Crystal & System & Method & Remark & Result \\
\hline
Ru(chd)(CO)3 adsorbed on Ru(0001) & chd: 1,3-cyclohexadiene & rev-vdW-DF2 & - & change in zero-point energy upon adsorption -0.04 eV; net Bader charge of the adsorbate -1.39 e; Δφ on adsorption at 1.59 nm² per adsorbate -0.68 eV; upper end of the adsorbate's harmonic vibrational spectrum 3101 cm⁻¹ \\
AlH2F adsorbed on Al-terminated γ-TiAl(110) & - & rev-vdW-DF2 & a bond is so stretched that an adsorbate may be little more than its pieces & change in zero-point energy upon adsorption 0.07 eV; net Bader charge of the adsorbate -1.32 e; Δφ on adsorption at 1.37 nm² per adsorbate 0.38 eV; upper end of the adsorbate's harmonic vibrational spectrum 1337 cm⁻¹ \\
cyclo[CH2CH2CH2CH2CH2] adsorbed on N-terminated ε-TaN(10-11) & - & rev-vdW-DF2 & - & change in zero-point energy upon adsorption 0 eV; net Bader charge of the adsorbate -0.04 e; Δφ on adsorption at 1.12 nm² per adsorbate -0.53 eV; upper end of the adsorbate's harmonic vibrational spectrum 3008 cm⁻¹ \\
N$_2$ adsorbed on Si-terminated MnP-type RhSi(011) (axes b < a < c) & - & rev-vdW-DF2 & - & change in zero-point energy upon adsorption 0.02 eV; net Bader charge of the adsorbate -0.03 e; Δφ on adsorption at 1.58 nm² per adsorbate -0.02 eV; upper end of the adsorbate's harmonic vibrational spectrum 2345 cm⁻¹ \\
CpH* on Cu(111) & - & rev-vdW-DF2 & - & change in zero-point energy upon adsorption 0.01 eV; net Bader charge of the adsorbate -0.08 e; Δφ on adsorption at 0.9 nm² per adsorbate -1.09 eV; upper end of the adsorbate's harmonic vibrational spectrum 3122 cm⁻¹ \\
cyclo[CH2CH2CH2CH2CH2CH2CHCH] adsorbed on Ir(211) & - & rev-vdW-DF2 & - & change in zero-point energy upon adsorption -0.03 eV; net Bader charge of the adsorbate -0.04 e; Δφ on adsorption at 1.09 nm² per adsorbate -0.92 eV; upper end of the adsorbate's harmonic vibrational spectrum 2998 cm⁻¹ \\
AlCpI2 adsorbed on Al/Co-terminated CoAl(110) & - & rev-vdW-DF2 & a bond is so stretched that an adsorbate may be little more than its pieces; close to its periodic image, so may depend on the cell's size & change in zero-point energy upon adsorption -0.04 eV; net Bader charge of the adsorbate -0.69 e; Δφ on adsorption at 0.91 nm² per adsorbate -0.30 eV; upper end of the adsorbate's harmonic vibrational spectrum 3051 cm⁻¹ \\
SiCl3I adsorbed on Si-terminated PtSi(011) (axes b < a < c) & - & rev-vdW-DF2 & - & change in zero-point energy upon adsorption 0.02 eV; net Bader charge of the adsorbate -0.01 e; Δφ on adsorption at 1.58 nm² per adsorbate -0.09 eV; upper end of the adsorbate's harmonic vibrational spectrum 578 cm⁻¹ \\